PBE predicts that Au₅HgSbO₆ (P3̄1c, no. 163) has a calculated E_g of 0.00 eV.